optB86b-vdW on r2SCAN geometries predicts that diffusion of interstitial Si in Nb (Im3̄m, No. 229) (remark: the same calculation in r2SCAN missed its lab check) has an energy of the highest transition state relative to the substitutional impurity of 3.04 eV.
RPBE on r2SCAN geometries predicts that diffusion of interstitial Ru in Ta (Im3̄m, No. 229) (remark: the same calculation in r2SCAN missed its lab check; a lower path may be missing) has an energy of the highest transition state relative to the substitutional impurity of 4.38 eV.
PBEsol on r2SCAN geometries predicts that Cu migration by the interstitial mechanism in W (Pm-3n) (remark: the same calculation in r2SCAN missed its lab check) has an energy of the highest transition state relative to the substitutional impurity of 5.30 eV.